Relaxed structures from a DFT study of interstitial C near the interface of SiO2 on the polar faces of 4H-SiC (model 3)

They can include metastable forms and reference structures, such as a clean host or a free molecule. Learned potentials proposed many of the starting structures, and made any amorphous part.

A periodic cell (C183H16O124Si238, charge +1, net moment 1 μB), relaxed in HSE06:
561
Lattice="10.6704 11.089 0 -11.524 11.089 0 -0.2774 0.1456 26.3739" pbc="T T T"
C 4.111 4.492 0.617
C 3.271 7.48 0.594
C 3.691 15.587 0.61
C 2.842 18.579 0.596
C -0.973 3.013 0.745
C 5.504 9.642 0.69
C -5.594 9.65 0.687
C -3.494 11.88 0.675
C 7.6 11.877 0.688
C -6.501 12.616 0.712
C 4.599 12.615 0.711
C -1.398 14.104 0.736
C -4.398 14.853 0.687
C 6.706 14.856 0.686
C 0.033 0.055 0.762
C 1.951 2.184 0.761
C 1.147 5.22 0.758
C -1.806 5.968 0.807
C -4.789 6.713 0.77
C 6.306 6.708 0.773
C 0.33 8.172 0.801
C -2.589 8.98 0.825
C 8.508 8.979 0.822
C -8.691 10.415 0.843
C 2.409 10.412 0.839
C -0.391 11.144 0.755
C 1.527 13.273 0.754
C 0.724 16.312 0.753
C -2.233 17.059 0.796
C -0.097 19.264 0.801
Si -7.817 13.84 1.248
Si 3.283 13.842 1.241
Si -2.253 4.244 1.333
Si 2.859 5.739 1.274
Si -6.091 7.945 1.305
Si 5.005 7.939 1.31
Si -6.916 10.887 1.29
Si 4.184 10.884 1.288
Si -1.755 12.355 1.278
Si 9.339 12.354 1.287
Si -4.792 13.117 1.315
Si 6.306 13.118 1.318
Si 0.297 14.589 1.343
Si -2.682 15.334 1.323
Si -5.685 16.07 1.31
Si 5.417 16.072 1.308
Si 2.435 16.833 1.269
Si 0.721 3.498 1.35
Si -0.11 6.456 1.378
Si -3.073 7.206 1.357
Si 2.027 8.658 1.376
Si -0.871 9.447 1.412
Si -3.926 10.186 1.37
Si 7.171 10.181 1.376
Si -0.536 17.547 1.373
Si -3.501 18.294 1.353
Si 1.597 19.751 1.381
Si -1.3 20.536 1.415
Si -9.905 11.635 1.633
Si 1.196 11.635 1.626
C 0.742 3.499 3.242
C -2.247 4.237 3.227
C 2.88 5.73 3.185
C -3.085 7.216 3.241
C -6.092 7.943 3.203
C 5.004 7.941 3.205
C -3.935 10.164 3.243
C 7.162 10.162 3.248
C -6.934 10.889 3.204
C 4.166 10.889 3.204
C -1.797 12.366 3.202
C 9.298 12.366 3.211
C -4.801 13.111 3.203
C 6.297 13.112 3.208
C -7.807 13.85 3.174
C 3.293 13.852 3.17
C 0.318 14.589 3.234
C -2.674 15.327 3.217
C -5.671 16.069 3.2
C 5.428 16.07 3.2
C 2.455 16.821 3.182
C -3.512 18.306 3.237
C -0.102 6.46 3.261
C 2.038 8.666 3.264
C -0.923 9.427 3.289
C -0.528 17.549 3.256
C 1.609 19.756 3.268
C -1.351 20.516 3.292
C -9.915 11.633 3.422
C 1.186 11.634 3.417
Si 2.453 4.002 3.833
Si -3.526 5.476 3.841
Si 4.578 6.216 3.833
Si -4.379 8.434 3.848
Si -5.228 11.388 3.845
Si 5.871 11.388 3.85
Si -3.089 13.6 3.833
Si 8.008 13.598 3.842
Si -6.093 14.345 3.82
Si 5.006 14.346 3.821
Si 2.029 15.092 3.828
Si -3.953 16.565 3.836
Si 4.154 17.306 3.832
Si 0.306 1.794 3.913
Si -0.537 4.737 3.866
Si 1.607 6.945 3.873
Si -1.375 7.697 3.881
Si 6.718 8.432 3.851
Si -7.358 9.17 3.862
Si 3.739 9.17 3.862
Si 0.766 9.886 3.943
Si -2.221 10.654 3.869
Si 8.875 10.653 3.877
Si -8.184 12.138 3.889
Si 2.916 12.139 3.886
Si -0.119 12.884 3.904
Si -0.963 15.826 3.858
Si 1.18 18.033 3.871
Si -1.802 18.786 3.88
Si 0.337 20.975 3.948
C 2.457 4.002 5.737
C -3.523 5.476 5.74
C 4.582 6.218 5.73
C -4.378 8.429 5.744
C 6.718 8.429 5.744
C -5.227 11.385 5.738
C 5.872 11.385 5.746
C -3.09 13.603 5.732
C 8.007 13.601 5.743
C -6.086 14.346 5.719
C 5.014 14.346 5.724
C 2.035 15.09 5.734
C -3.95 16.565 5.732
C 4.159 17.305 5.732
C 0.316 1.789 5.793
C -0.53 4.74 5.762
C 1.608 6.952 5.766
C -1.38 7.696 5.772
C -7.359 9.174 5.758
C 3.737 9.175 5.758
C 0.761 9.902 5.815
C -2.23 10.649 5.761
C 8.867 10.649 5.77
C -8.197 12.135 5.774
C 2.902 12.137 5.774
C -0.108 12.878 5.784
C -0.954 15.83 5.752
C 1.184 18.04 5.765
C -1.806 18.784 5.77
C 0.332 20.99 5.821
Si -4.804 13.113 6.342
Si -2.663 15.334 6.349
Si -5.662 16.074 6.344
Si 5.437 16.072 6.348
Si 0.754 3.514 6.387
Si -2.237 4.242 6.358
Si 2.885 5.722 6.373
Si -0.097 6.466 6.386
Si -3.092 7.201 6.364
Si -6.085 7.937 6.366
Si 5.011 7.937 6.368
Si 2.04 8.67 6.406
Si -0.953 9.418 6.401
Si 7.154 10.149 6.37
Si -3.944 10.153 6.359
Si -6.927 10.895 6.378
Si 4.17 10.895 6.382
Si -9.914 11.642 6.402
Si 1.183 11.643 6.396
Si -1.813 12.376 6.374
Si 9.284 12.374 6.387
Si 6.294 13.112 6.351
Si -7.785 13.864 6.366
Si 3.314 13.864 6.369
Si 0.328 14.605 6.377
Si 2.46 16.809 6.372
Si -0.524 17.554 6.383
Si -3.518 18.289 6.362
Si 1.613 19.758 6.406
Si -1.382 20.503 6.409
C -2.23 4.246 8.247
C -3.943 10.146 8.246
C -1.809 12.372 8.249
C -4.806 13.11 8.224
C 6.293 13.109 8.24
C -7.794 13.863 8.248
C -2.654 15.339 8.23
C -5.664 16.076 8.23
C 5.437 16.071 8.242
C -3.511 18.292 8.246
C 0.757 3.514 8.281
C 2.881 5.725 8.264
C -0.092 6.476 8.28
C -3.084 7.204 8.256
C -6.088 7.933 8.258
C 5.008 7.933 8.257
C 2.035 8.676 8.296
C -0.949 9.424 8.291
C 7.156 10.141 8.259
C -6.935 10.893 8.26
C 4.162 10.893 8.266
C -9.918 11.644 8.296
C 1.179 11.644 8.291
C 9.288 12.371 8.268
C 3.309 13.863 8.258
C 0.334 14.605 8.267
C 2.458 16.812 8.268
C -0.516 17.564 8.274
C 1.609 19.764 8.296
C -1.379 20.507 8.298
Si -3.517 11.877 8.847
Si -4.369 14.845 8.823
Si 6.728 14.838 8.839
Si 2.04 2.283 8.916
Si -0.954 3.005 8.878
Si 4.151 4.49 8.881
Si 1.182 5.24 8.909
Si -1.795 5.975 8.873
Si -4.795 6.71 8.856
Si 6.308 6.712 8.859
Si 3.306 7.438 8.917
Si 0.33 8.199 8.936
Si -2.652 8.93 8.89
Si -5.653 9.66 8.872
Si 5.444 9.655 8.88
Si -8.639 10.402 8.91
Si 2.457 10.402 8.911
Si 10.566 11.142 8.921
Si -0.535 11.152 8.916
Si 7.578 11.869 8.863
Si -6.522 12.628 8.862
Si 4.579 12.623 8.874
Si 1.608 13.372 8.905
Si -1.379 14.095 8.861
Si 3.728 15.58 8.887
Si 0.753 16.329 8.905
Si -2.224 17.069 8.87
Si 2.877 18.528 8.915
Si -0.097 19.284 8.938
Si -3.08 20.002 8.912
C -3.938 3.751 10.72
C -4.784 6.71 10.745
C -3.523 11.868 10.718
C 7.572 11.858 10.739
C -6.533 12.627 10.745
C -1.378 14.085 10.739
C -4.364 14.848 10.684
C -5.206 17.805 10.735
C -0.955 2.996 10.774
C 4.141 4.491 10.774
C 1.174 5.245 10.809
C -1.781 5.978 10.771
C 3.296 7.433 10.827
C -2.637 8.935 10.799
C 5.441 9.647 10.764
C -5.654 9.652 10.758
C -8.641 10.407 10.804
C 2.453 10.407 10.806
C -11.632 11.149 10.827
C -0.542 11.162 10.826
C 4.571 12.622 10.765
C -9.482 13.381 10.825
C 1.609 13.378 10.809
C 3.722 15.58 10.798
C 0.752 16.332 10.806
C -2.203 17.074 10.754
C 2.87 18.523 10.825
C -3.066 19.992 10.823
C 0.334 8.214 10.858
C -0.087 19.297 10.857
Si -2.224 4.24 11.317
Si -5.225 4.979 11.305
Si -3.067 7.205 11.34
Si -4.806 13.119 11.264
Si 6.296 13.102 11.308
Si -2.646 15.339 11.293
Si -5.651 16.077 11.289
Si 0.742 3.522 11.41
Si -6.083 7.927 11.375
Si 5.022 7.915 11.381
Si 7.155 10.129 11.375
Si -3.947 10.157 11.363
Si -6.927 10.897 11.379
Si 4.171 10.883 11.387
Si -9.916 11.649 11.429
Si 1.176 11.65 11.423
Si -1.86 12.39 11.41
Si 9.248 12.363 11.408
Si 3.312 13.857 11.442
Si 0.305 14.608 11.396
Si -3.5 18.246 11.422
Si 2.872 5.705 11.47
Si -0.079 6.485 11.454
Si -9.049 8.701 11.484
Si 2.051 8.698 11.488
Si -0.942 9.453 11.495
Si -7.764 13.872 11.462
Si 2.44 16.799 11.473
Si -0.513 17.568 11.454
Si -1.372 20.522 11.502
C -4.81 13.098 13.071
C 6.294 13.092 13.139
C -2.618 15.351 13.113
C -5.669 16.081 13.101
C -2.224 4.255 13.22
C -5.221 4.975 13.194
C -6.071 7.889 13.247
C -3.956 10.133 13.237
C 7.145 10.101 13.243
C 0.7 3.531 13.289
C -3.055 7.198 13.271
C 5.027 7.878 13.252
C -6.904 10.893 13.262
C 4.188 10.877 13.271
C -9.914 11.684 13.312
C 1.173 11.683 13.304
C -1.916 12.404 13.333
C 9.207 12.367 13.314
C 0.273 14.616 13.275
C -3.493 18.194 13.344
C 2.86 5.681 13.431
C -0.064 6.501 13.371
C -9.012 8.73 13.419
C 2.081 8.726 13.427
C -7.73 13.878 13.442
C 3.325 13.864 13.398
C 2.441 16.771 13.432
C -0.485 17.581 13.374
Si -3.518 5.468 13.538
C -0.939 9.482 13.457
C -1.362 20.546 13.459
Si 0.249 1.796 13.826
Si 4.634 6.136 13.85
Si 6.742 8.342 13.823
Si -4.375 8.401 13.808
Si -5.201 11.443 13.755
Si 5.896 11.387 13.787
Si -0.193 12.895 13.825
Si -3.245 13.756 13.837
Si -0.561 4.785 13.915
Si -8.162 12.12 13.911
Si 2.919 12.102 13.899
Si 7.916 13.641 13.872
Si 5.094 14.327 13.853
Si -5.875 14.4 13.871
Si -1.018 15.857 13.877
Si -3.989 16.358 13.858
Si 4.19 17.258 13.886
Si 2.389 3.919 14.036
Si 1.655 7.003 14.038
Si -1.359 7.72 13.982
Si -7.242 9.177 13.95
Si 3.859 9.152 13.964
Si 8.784 10.64 13.98
Si -2.318 10.683 13.978
Si 1.941 15.01 14.023
Si 1.221 18.097 14.033
Si -1.809 18.772 13.999
Si -10.289 9.998 14.057
Si 0.812 10.005 14.058
C -4.361 14.826 15.08
O 0.067 1.884 15.433
O -4.374 8.243 15.426
O 6.71 8.23 15.444
O 6.007 11.501 15.405
O -5.066 11.658 15.367
O -0.339 12.965 15.435
O -0.852 4.886 15.535
O 4.856 5.909 15.455
O -6.247 5.97 15.483
H -1.46 7.663 15.457
O -8.105 11.93 15.53
O 2.989 11.945 15.521
C 5.974 14.429 15.487
O -1.324 15.927 15.506
H -1.83 18.748 15.481
O -6.843 9.149 15.572
O 4.232 9.105 15.594
O -2.632 10.694 15.607
O 8.474 10.65 15.611
C 7.263 14.184 15.586
O 1.621 14.726 15.649
O 2.038 3.633 15.661
O 1.743 7.188 15.677
O -10.086 10.25 15.699
O 1.017 10.259 15.699
O 1.354 18.302 15.665
H -4.357 14.821 16.164
Si -3.976 11.12 16.431
Si 0.998 2.649 16.505
H -2.807 3.317 16.459
Si -5.521 8.747 16.465
Si 5.56 8.696 16.483
Si 7.127 11.014 16.464
Si 0.581 13.745 16.502
Si -9.13 11.259 16.586
Si 1.973 11.27 16.586
Si -0.558 4.905 17.127
Si 4.72 6.003 17.053
Si -6.382 6.066 17.086
Si -1.012 15.983 17.092
Si 1.879 6.762 17.236
O -4.767 9.948 17.24
Si 1.436 17.863 17.224
O 6.332 9.864 17.297
O -9.838 12.536 17.312
O 1.275 12.549 17.317
O -3.614 12.301 17.445
O -0.013 3.428 17.496
O 0.626 5.86 17.55
O 3.185 5.867 17.468
O 5.237 7.478 17.487
O -5.861 7.551 17.489
O 7.517 12.163 17.505
O -0.424 14.529 17.491
O 0.168 16.967 17.473
O 2.753 16.989 17.488
O -8.383 10.54 17.806
O 2.722 10.551 17.806
O -6.022 15.892 17.77
O 5.088 15.984 17.82
O -1.756 5.517 18.029
O -2.189 16.588 18.027
O 1.849 7.861 18.417
O 1.393 18.95 18.414
O 6.604 14.214 18.928
Si -3.908 12.744 18.951
Si 7.173 12.704 18.965
O -4.464 14.258 19.017
Si -5.784 15.174 19.198
Si 5.326 15.168 19.191
O -0.567 7.66 19.424
Si -8.507 10.53 19.423
Si 2.59 10.546 19.422
Si -1.897 17.368 19.449
O -1.007 18.738 19.427
Si -1.461 6.293 19.457
O -7.034 14.25 19.639
O 4.061 14.261 19.627
Si 0.931 8.228 19.719
O 6.095 11.749 19.71
O -4.987 11.761 19.665
Si 0.487 19.313 19.723
O -9.931 9.833 19.836
O 1.17 9.838 19.828
O -2.51 12.647 19.759
O 8.559 12.688 19.799
O -7.255 9.609 19.905
O 3.837 9.632 19.921
O -2.909 6.716 20.007
O -3.349 17.795 19.987
O -8.448 12.025 20.057
O 2.642 12.042 20.054
O -5.031 5.162 20.344
O -5.532 16.322 20.3
O -0.687 5.189 20.368
O -1.126 16.277 20.378
O -5.244 7.817 20.513
O 5.879 7.883 20.5
Si -4.305 6.533 20.79
Si -7.662 13.257 20.766
Si 3.425 13.278 20.759
Si -4.75 17.656 20.765
Si -6.316 8.919 21.028
Si 4.779 8.94 21.04
O 1.376 7.631 21.167
O 0.937 18.719 21.171
Si -5.229 11.671 21.277
Si 5.845 11.688 21.32
Si -2.446 12.731 21.366
Si 8.615 12.787 21.403
O -5.483 10.136 21.716
O -6.484 12.602 21.665
O 4.591 12.632 21.679
O 2.502 14.159 21.74
O -1.692 3.2 21.823
Si -0.736 4.494 21.825
O 5.575 10.159 21.769
O -8.577 14.132 21.761
O -2.049 14.218 21.79
Si -1.166 15.558 21.823
O 3.822 8.122 22.04
O -1.399 11.685 21.996
O 9.69 11.767 22.03
O -3.906 12.309 21.954
O 7.167 12.334 21.994
O 2.79 5.693 22.092
O -7.29 8.153 22.051
O 2.375 16.805 22.101
Si 2.479 7.271 22.298
O -4.413 17.475 22.339
Si 2.044 18.379 22.305
O 0.704 4.119 22.418
O -3.961 6.366 22.366
O 0.28 15.25 22.441
Si 2.301 4.244 22.621
Si 1.88 15.356 22.622
O -1.426 5.561 22.802
O -1.921 16.561 22.813
O -2.315 9.59 23.282
O 8.743 9.658 23.282
Si -2.829 5.973 23.439
Si -3.293 17.084 23.424
Si -1.588 11.027 23.451
Si 9.496 11.078 23.469
O 2.036 7.587 23.861
O 1.595 18.7 23.865
O -11.228 11.045 24.134
O -0.122 11.038 24.125
O 2.692 4.186 24.207
O 2.294 15.281 24.202
O -2.463 7.247 24.341
O -2.832 18.374 24.262
Si -3.031 8.725 24.444
Si -3.448 19.827 24.432
O -3.303 4.864 24.484
O -4.638 8.653 24.535
O -2.51 11.877 24.458
O 8.596 11.935 24.491
O -3.846 16.067 24.521
O 6.473 8.605 24.554
O -6.278 15.151 24.637
O 4.862 15.25 24.62
O -7.133 9.119 24.701
O 3.98 9.086 24.699
O -5.162 11.134 24.689
O 5.97 11.082 24.686
O -4.321 13.545 24.67
O 6.667 13.498 24.689
O 4.083 6.379 24.773
O 3.644 17.503 24.773
Si 3.902 4.799 25.119
Si -7.929 7.741 25.058
Si 3.181 7.712 25.056
Si 3.491 15.92 25.113
Si -5.714 9.693 25.205
Si 5.397 9.656 25.211
Si -3.931 12.088 25.194
Si 7.156 12.075 25.211
Si -4.784 14.966 25.209
Si 6.331 14.961 25.205
Si -10.705 11.49 25.583
Si 0.397 11.486 25.575
O 1.361 1.969 25.737
O 0.937 13.056 25.729
O -2.542 9.405 25.816
O 8.559 9.408 25.813
O -9.359 10.557 25.811
O 1.744 10.556 25.806
H -1.216 3.183 26.022
H 0.815 5.357 26.035
H -5.048 6.861 26.049
H -6.775 12.745 25.988
H 4.332 12.744 25.986
H -1.64 14.273 26.013
H 0.392 16.45 26.029
H -2.053 6.131 26.092
H 6.048 6.854 26.052
H 0.05 8.326 26.078
H -2.48 17.227 26.08
H -0.376 19.423 26.079
